First-principles data

| Formula | Symmetry | Case | Theory | Remark | ¹³⁹La isotropic hyperfine coupling constant [MHz] | ¹³⁹La dipolar hyperfine term A_dip (A∥ = A_iso + 2A_dip) [MHz] |
|---|---|---|---|---|---|---|
| ordered Hf0.5Zr0.5O2 | Pc | La–H complex (La_Zr–H_i), polar orthorhombic phase, Hf and Zr in alternate (001) planes, charge +1, spin 1/2, about C1 symmetry, nucleus: La with 8 O at 2.30 to 2.91 Å and 1 H at 2.92 Å, part of the defect, 2.31 Å from the atom with the most spin | PBEsol on HSE06 geometries | a lower, rearranged state exists; the isotropic part lacks core polarization | 82.3 | 53.8 |
| hexagonal La2O3 | P-3m1 | Ge–Si complex (Ge_La–Si_La), charge -1, spin 1/2, about C1 symmetry, nucleus: La with 7 O at 2.32 to 2.75 Å, 3.86 Å from the atom with the most spin | PBEsol on HSE06 geometries | this charge is never the stable one; the isotropic part lacks core polarization | 12.0 | 1.99 |
| HfO2 | Pca21 | La on Hf's site next to Ta on Hf's site, charge -1, spin 1/2, about C1 symmetry, nucleus: La with 8 O at 2.21 to 2.89 Å, part of the defect, 3.57 Å from the atom with the most spin | DD-PBE0 on HSE06 geometries | hardly checked against measurements for such a metal; the electron may be partly the host's own; the isotropic part lacks core polarization | -9.10 | 1.03 |